formula, symmetry, system, functional, result
HfIrCu, #63, +1.6% (010) biaxial strain, AM05, average DOS within approximately ±0.2 eV of the Fermi level 0.583 states/eV per atom; strain energy per atom 6.728 meV per atom; mean biaxial stress (tension positive) 4.384 GPa
Sn4Si3C, P3m1, +2.25% biaxial strain in the (0001) plane, DFT-HSE06, average DOS within approximately ±0.2 eV of the Fermi level 0.074 states/eV per atom; strain energy per atom 11.79 meV per atom; mean biaxial stress (tension positive) 3.344 GPa
ZrAlSb₂, #38, -, SCAN, average DOS within approximately ±0.2 eV of the Fermi level 0.279 states/eV per atom; avg. Fermi velocity v_F 6.919 10⁵ m/s
hexagonal Pd₂Ge, -, shear strain of +5.4% between the [0001] and [112̄0] directions, DFT-HSE06, average DOS within approximately ±0.2 eV of the Fermi level 0.189 states/eV per atom; strain energy per atom 12.30 meV per atom; shear stress τ 4.861 GPa
InAlPSb, R3m, on the lattice of GaAlPSb, MN15-L, average DOS within approximately ±0.2 eV of the Fermi level 0.076 states/eV per atom
Nb₃VZn₂C₂, #156, -, DFT-HSE06, average DOS within approximately ±0.2 eV of the Fermi level 0.300 states/eV per atom
Hf₂TiRh, #123, cell parameters taken from Hf₂MnRh, MGGAC, average DOS within approximately ±0.2 eV of the Fermi level 1.015 states/eV per atom; avg. Fermi velocity v_F 3.254 10⁵ m/s
RuW2C2N, Amm2, -, LAK, average DOS within approximately ±0.2 eV of the Fermi level 0.289 states/eV per atom